Computed values

1. [Co(C3H4N2)(H2O)5]²⁺(aq), octahedral, quartet, ligand bound by 1 ring N, protonated at ring N; ligand, in any protonation state: pyrazole: B3LYP-D4/C-PCM with no outer waters Co–N(ring) bond length 2.073 Å, shortest Co–O(water) distance 2.123 Å, Co–H2O bond length (max) 2.161 Å
2. aqueous-phase [Co(C3H4N2)(OH)(H2O)4]+, octahedral, quartet, ligand bound by 1 ring N, protonated at ring N; ligand, in any protonation state: imidazole: B3LYP-D4/C-PCM with no outer waters Co–N(ring) bond length 2.091 Å, Co–O(hydroxide) bond distance 1.953 Å, shortest Co–O(water) distance 2.213 Å, Co–H2O bond length (max) 2.233 Å